First-principles data

Within PBEsol (partly with r2SCAN force constants) + T-matrix, Si-site Cu in 4H-silicon carbide (P6$_3$mc, hexagonal) (polytype 4H, h site of the Si sublattice, defect charge -2, spin moment 1 μ$_B$) (remark: not checked against measurements; the defect's scattering is probably a little low; a charged defect's resonance can depend on the cell's size; leaves out scattering by the defect's spin or reorientation; rough, as its electronic state depends on the k-points; sensitive to a small gap between the defect's levels) is found to have a lowest resonance frequency of phonon scattering from scattering phase shifts, sharp and broad resonances alike of 4.2 THz.

the gas-phase oxidative addition Ru(acac)2(CO) + HI → RuH(acac)2I(CO) (acac: acetylacetonate) was studied in r2SCAN-D4//ωB97X-D3(BJ) (remark: the same calculation in ωB97M-V missed its lab check on activation energies), where its singlet TS enthalpy at 298 K with respect to the isolated reactants (step 1 of 2) equals -35.1 kJ mol⁻¹.

An interstitial Au atom in wurtzite aluminum nitride (charge state +1, free-carrier scattering neglected, defect concentration 1 × 10²⁰ cm⁻³, T = 300 K, RTA) was studied in r2SCAN + T-matrix and Boltzmann transport (remark: this method missed its lab check on dopants that give free carriers; the defect's scattering is probably a little low; rough, as an atom is too loosely held to be harmonic), where its ν at 50% cumulative κ$_L$ equals 6.1 THz and its phonon MFP at 50% thermal conductivity accumulation equals 50 nm.

Within RPBE//rev-vdW-DF2, Al(N(CH3)2)2Cl adsorbed on Al/Cu-terminated η2-CuAl(001) (axes b < c < a) (remark: the same calculation in rev-vdW-DF2 missed its lab check) is found to have a chemisorption or physisorption energy (negative if bound) of -1.61 eV and a formation energy relative to Al(s), CH$_4$(g), NH$_3$(g), HCl(g) and H$_2$(g) of 1.59 eV.

polar orthorhombic (Pca21) HfO2 with La on 6.25% of the cation sites and Ta on 6.25% of the cation sites ((001) film at -2% biaxial strain, one quasi-random Hf28La2Ta2O64 cell, uniform polarization reversal with the polar and spacer layers swapping roles) was studied in PBEsol (remark: the same calculation in r2SCAN+rVV10 missed its lab check; real films switch at far lower fields), where its E$_c$ (intrinsic, max. path slope, forward) equals 14.2 MV/cm and its backward intrinsic coercive field (maximum-slope estimate from the switching path) equals 15.2 MV/cm.

Within HISS, the Se–H complex ($\mathrm{Se_{As}}$–$\mathrm{H_{i}}$) in zinc-blende gallium arsenide (F$\bar{4}$3m, cubic) (spin magnetic moments of 0 and 1 μB in charge states +2 and +1, respectively, metastable in charge state +1) (remark: one charge is never the lowest (negative U); the pair isn't bound at some charges; such values missed their lab check) is found to have a full width at half maximum of the emission band at 0 K for electron capture at charge +2 of 0.17 eV and an emission FWHM at 0 K for hole capture in charge state +1 of 0.23 eV.

Within HSE06 on r2SCAN geometries, an O atom (bonded to 1 In and 3 Zn at 1.93 to 2.23 Å) in amorphous indium-zinc oxide (1:5 In:Zn) (undefected host, quenched structure no. 4) (remark: such values missed their lab check; a learned potential made the glass; the sign means little, as η is near 1) is found to have a ¹⁷O QCC (C_Q) of -2.56 MHz.

the reaction Cu(hfac)(cod)* → Cu(hfac)* + cod* on Al-terminated θ-CuAl2(001) precovered with 3.8 CH3 per nm² (1.83 nm² cell, cod: 1,5-cyclooctadiene, hfac: hexafluoroacetylacetonate) was studied in RPBE//rev-vdW-DF2 (remark: the saddle has no imaginary mode on a rigid slab; the surface itself rearranges; the search may have missed a lower arrangement of the layer; the clean surface's value is doubtful; further bonds break past the saddle), where its TS energy shift, covered minus clean surface, gas-referenced equals 0.76 eV.

Within r2SCAN, Ag migration by the interstitial mechanism in Ta (P42/mnm) (remark: this method missed its lab check; a lower path may be missing) is found to have a maximum saddle-point energy along the path, referenced to the guest atom on a substitutional site of 4.74 eV.

ferroelectric orthorhombic (Pca2_1) ZrO$_2$ with 3.12% uncompensated oxygen vacancies (per O site) ((111) film, +2% biaxial strain, Zr$_{32}$O$_{62}$ supercell, uniform switching with O crossing the cation planes via Pbcm) was studied in PBEsol (remark: the same calculation in r2SCAN+rVV10 missed its lab check; real films switch at far lower fields), where its E$_c$ (intrinsic, max. path slope, forward) equals 14.6 MV/cm and its backward intrinsic coercive field (maximum-slope estimate from the switching path) equals 14.5 MV/cm.

gaseous W(CO)4(OH2) (name: aquatetracarbonyltungsten) was studied in G0W0@ωB97X-D3(BJ)//ωB97X-D3(BJ) (remark: not checked against measurements), where its binding energy of the occupied level numbered 13 from the HOMO, degenerate sets counted once equals 18.8 eV, its binding energy of the occupied level numbered 14 from the HOMO, degenerate sets counted once equals 21.8 eV, its binding energy of the occupied level numbered 15 from the HOMO, degenerate sets counted once equals 33.0 eV, its binding energy of the occupied level numbered 16 from the HOMO, degenerate sets counted once equals 34.0 eV and its binding energy of the occupied level numbered 17 from the HOMO, degenerate sets counted once equals 35.1 eV.

Within RPBE on r2SCAN geometries, vanadium diffusing by the vacancy mechanism in nickel monoaluminide (Pm$\bar{3}$m, cubic) (on the Ni sublattice, in a pair with one Ni vacancy) (remark: the same calculation in r2SCAN missed its lab check; an upper bound) is found to have an extrinsic diffusion activation energy (fixed vacancy concentration) of 2.38 eV.

the aqueous conversion of [Ti(C6H4O2)2(OH)(H2O)]⁻ (distorted octahedral, singlet, ligand bound by 4 phenolic O) to [Ti(C6H4O2)(C6H5O2)(OH)2(H2O)]⁻ (octahedral, singlet, ligand bound by 3 phenolic O, protonated at phenolic O) (balanced by liquid water; ligand, in any protonation state: catecholate) was studied in PBE0-D3(BJ)/SMD//B3LYP-D4 with no outer waters (remark: not checked against measurements), where its Gibbs energy change under standard-state conditions at 25 °C equals 13.3 kJ mol⁻¹.

Within CCSD(T)//ωB97X-D3(BJ), WCl$_4$Br → WCl$_4$ + Br (gas phase) (remark: not checked against measurements; some of this molecule's thresholds have a large triples correction) is found to have a bond dissociation energy at 0 K of 2.11 eV.

The reaction W-O + H2S → W-SH + H-O of one molecule with one W-O bond in a-WO$_3$ (product structure from scission of a representative 1.93 Å bond in a 109° W–O–W bridge, target W originally bound to 6 O, departing O to 2 W) was studied in r2SCAN+rVV10 (remark: a learned potential made the glass; its cells are open ones, with large voids; the attacked bond doesn't fully break), where its Bader effective charge of the W being attacked equals 2.90 e, its partial charge (Bader) on the leaving O equals -1.23 e, its net atomic charge of the molecule's S from Bader analysis equals -0.17 e and its q$_{Bader}$(transferred H) equals 0.70 e.

An added Ti atom (bonded to 4 O at 1.87 to 2.00 Å and 2 Mo at 3.02 to 3.37 Å; 2.3 Å into the amorphous Al2O3 from the electrode's outer plane) at Ti on Al's site (2.3 Å into the amorphous Al2O3 from the electrode's outer plane) in a stack of amorphous Al2O3 between Mo(110) electrodes with 6.2 more O per nm² was studied in r2SCAN ΔSCF (remark: atoms' shifts narrowly missed their lab check; one small model of the interface; the stack has a lower, rebuilt form; includes a wider rearrangement of the stack; atoms move off their sites; a final state screened by an electron from the metal, up to 1 eV under the poorly screened one; the oxide's binding energies are probably too high), where its Ti 2p3/2 XPS peak position in binding energy (E$_F$ = 0, calibrated to one measured peak) equals 455.79 eV.

Within r2SCAN with half a core hole, an O atom (neighbours Zn at 1.95 Å (which has 4 O), In at 2.02 Å (5 O), In at 2.04 Å (4 O); 2.39 Å from the defect) at an O vacancy (charge +2; the missing O was bonded to 3 In and 1 Zn; nearest metals In at 2.3 Å, Zn at 2.5 Å, In at 2.7 Å, In at 3.2 Å and In at 3.3 Å) in amorphous indium-zinc oxide (1:2 In:Zn) (remark: such values missed their lab check; a learned potential made the glass) is found to have a change in oxygen K-edge X-ray absorption onset energy from that of the same atom without the defect of 0.01 eV and an O K-edge XANES centroid shift (same atom, with defect minus without) of -0.14 eV.

The Nb–Sc complex ($\mathrm{Nb_{Zr}}$–$\mathrm{Sc_{Zr}}$) in monoclinic zirconia (charge +1, spin 1/2, about C1 symmetry, nucleus: Sc with 7 O at 2.12 to 2.31 Å, part of the defect, 2.2 Å from the atom with the most spin) was studied in DD-PBE0 on HSE06 geometries (remark: not checked against measurements; a lower, rearranged state exists), where its nuclear quadrupole coupling constant of ⁴⁵Sc equals 14.3 MHz.

a shorted capacitor of polar (Pca21) Hf0.5Zr0.5O2 (001) between Mo(110) electrodes (8 cation planes thick, ordered alloy, bcc Mo strained to fit the film, abrupt single-domain model, polarization counted from cubic fluorite, with 1/2 O removed and 1/2 F added for each outermost cation at its top interface, at the bottom electrode) was studied in r2SCAN+rVV10 (remark: this method missed its lab check; includes any change in the interface's bonding), where its change in electron Schottky barrier height on polarization reversal (P away from minus toward the electrode) equals 0.06 eV and its effective electrode screening length (λ$_{eff}$) equals 0.005 Å.

An In atom (neighbours O at 2.11, 2.19, 2.19, 2.24, 2.24, 2.38 and 2.51 Å; nearest metal Ga at 3.19 Å; 3.24 Å from the defect) at interstitial H (charge +1; as a hydroxyl; nearest metals Ga at 2.3 Å, Ga at 2.4 Å, In at 2.5 Å, Ga at 3.0 Å and In at 3.0 Å) in amorphous indium-gallium oxide (1:2 In:Ga) was studied in r2SCAN ΔSCF (remark: not checked against measurements; a learned potential made the glass; without the cell's charged background, about 0.2 eV higher per unit of positive charge), where its XPS chemical shift ΔE$_b$ of the In 3d level relative to its mean in the defect-free film equals 0.42 eV.

Within r2SCAN-D4/SMD//B3LYP-D4, the aqueous cleavage of the Si-O bond of SiF3-OSiH3 (a cluster model of SiO2) by F⁻ (4 further explicit waters, etchant at 1 mol/L, associative path) (remark: this method missed its lab check; no saddle was found, so a constrained structure stands in for it) is found to have a Gibbs free energy of the first transition state (Si-F bond formation) relative to the separated reactants at 25 °C of 21.2 kJ mol⁻¹.

Within LAK on r2SCAN geometries, an In atom (neighbours O at 2.14, 2.17, 2.24, 2.26 and 2.28 Å; H at 1.83 Å; nearest metal Ga at 3.01 Å; 1.83 Å from the defect) at an O vacancy holding one H (charge 0; as H on metal; the missing O was bonded to 3 In; nearest metals In at 2.0 Å, In at 2.1 Å, In at 2.1 Å, Ga at 3.5 Å and In at 3.8 Å) in a-In–Ga–Zn–O with cation ratio In:Ga:Zn = 3:1:1 (remark: a learned potential made the glass; it may ionize in a larger cell; this form is never the stable one in HSE06) is found to have an atomic s spin population ρ$_s$ in the PAW sphere of 0.005 electrons, a p-projected spin density integrated over the atomic PAW sphere of 0.007 electrons and an atomic d spin population ρ$_d$ within the PAW radius of 0.003 electrons.

A Zn atom (bonded to 4 O; 3.49 Å from the defect) at interstitial H (charge +1; as a hydroxyl; nearest metals Zn at 2.4 Å, Ga at 2.7 Å, Zn at 2.8 Å, Ga at 2.8 Å and Zn at 2.9 Å) in amorphous InGaZnO4 of low density (5.53 g/cm³) was studied in HSE06 on r2SCAN geometries (remark: such values missed their lab check; a learned potential made the glass), where its ⁶⁷Zn quadrupole coupling C_Q (eQV_zz/h) equals 18.3 MHz.

the aqueous cleavage of the In-O bond of In(OH)2(H2O)-OSn(OH)3 (a cluster model of an oxide of In, Ga, Zn or Sn, such as IGZO or ITO) by F⁻ (3 additional explicit waters, etchant concentration 1 mol/L, via initial coordination of the entering group to the metal) was studied in LC-ωPBE-D3(BJ)/SMD//B3LYP-D4 (remark: this method missed its lab check; includes the metal's uptake of water; the metal may hold too few waters; forms with a further bridge, which can be much lower, were left out), where its Gibbs free energy of the intermediate (bond intact, new non-water ligand on the metal) relative to the separated reactants at 25 °C equals -93.4 kJ mol⁻¹.

Within HSE06, a Ge vacancy near the SiO$_2$/Si$_{0.75}$Ge$_{0.25}$(001) interface (Si$_{0.75}$Ge$_{0.25}$ strained to Si) (at a depth of 4.7 Å in the Si$_{0.75}$Ge$_{0.25}$ from interface 2, with 1 Ge + 3 Si as nearest neighbors) (remark: one site in one model) is found to have a net magnetic moment (spin only) in charge state +1 of 1 μB, a shortest distance between neighboring atoms across the vacancy, Si-Ge, charge state +1 of 2.99 Å and a largest local magnetic moment by Hirshfeld analysis, on Si, charge state +1 of 0.44 μB.

A Cl atom (in ClF2; bonded to 2 F, and to O of the surface) of reacted ClF3 (split into ClF2 (on O and Zn) and F (on Zn)) on adsorbate-free wurtzite-type ZnO(10$\bar{1}$0) (adsorbate coverage of 0.75 per nm²) was studied in r2SCAN ΔSCF on r2SCAN+rVV10 geometries (remark: its lab check passed, but had no case like this; other products may be lower; less sure, as electrons probably drifted into a level that the hole pulls down; functionals disagree widely), where its E$_B$(Cl 2p3/2) (adsorbate-free surface E$_{vac}$ = 0, calibrated to one experimental line) equals 208.52 eV.

the O-atom transfer PtCl2(CO)2(g) + N2O(g) → PtOCl2(CO)2(g) + N2(g) was studied in PW6B95-D3(BJ)//ωB97X-D3(BJ) (remark: the same calculation in ωB97M-V missed its lab check on transition metals' reaction enthalpies; a species has a lower, rearranged form; strong spin-orbit coupling is left out), where its reaction enthalpy ΔH$_r$ (298 K) equals 166.7 kJ mol⁻¹.

sodium-doped ZnTe (F-43m) with a dopant concentration of 2.8×10²⁰ atoms/cm³ (1.56% of the zinc replaced) (non-SOC calculation, ordered array of charge-neutral dopants, undoped r2SCAN+rVV10 cell parameters) was studied in TASK on r2SCAN geometries (remark: the same calculation in HSE06 missed its lab check), where its computed energy gap change due to doping, between the band edges of host character equals -0.019 eV.

the gas-phase ligand exchange Sc(Me-amd)Cp2 + SiH3N(CH3)2 → Sc(N(CH3)2)Cp2 + SiH3N(C(CH3)(NCH3))(CH3) (Me-amd: N,N'-dimethylacetamidinate) was studied in r2SCAN-D4//ωB97X-D3(BJ) (remark: not checked against measurements), where its singlet TS enthalpy at 298 K with respect to the isolated reactants (step 2 of 2) equals 65.2 kJ mol⁻¹.

the reactant complex of the gas-phase protolysis TaBr4F + HF → TaBr3F2 + HBr (singlet) was studied in PW6B95-D3(BJ)//ωB97X-D3(BJ) (remark: not checked against measurements), where its 298 K enthalpy referenced to the isolated reactants equals -25.3 kJ mol⁻¹.

Cleavage fracture on a (111) plane decorated with In_Si substitutional defects in cobalt disilicide (Fm$\bar{3}$m, cubic) (fluorite lattice, In sheet at 2.05 per nm² = 1 per 4 2D primitive cells, neutral cell, interplanar spacing at the cut 1.53 Å, Si termination on both cleaved faces) was studied in PBEsol on rescaled r2SCAN geometries (remark: not checked against measurements), where its E$_{seg}$ per In atom (bulk → relaxed cleavage surface, negative values weaken cohesion) equals -1.56 eV, its relative change in relaxed W$_{sep}$ vs. the pure crystal equals -14.9 % and its relaxed cleavage energy (sum over both faces) equals 2.91 J m-2.

Within RPBE on rescaled r2SCAN geometries, an unsupported (111) film with a thickness of 1.85 nm, made of ScAl (Pm$\bar{3}$m, cubic) (19 atomic layers thick, Al-terminated top and bottom, current in the [1$\bar{2}$1] direction at 300 K) (remark: not checked against measurements) is found to have a width-normalized ballistic conductance at ΔE$_F$ = -0.2 eV of 6.34 G₀/nm, a width-normalized ballistic conductance at ΔE$_F$ = -0.1 eV of 6.23 G₀/nm, a width-normalized ballistic conductance at ΔE$_F$ = +0.1 eV of 4.63 G₀/nm and a width-normalized ballistic conductance at ΔE$_F$ = +0.2 eV of 6.52 G₀/nm.